With DFT-HSE06, we obtain for Li2GeO3 [Cmc2_1] a net magnetization of 0.00 μ_B/atom.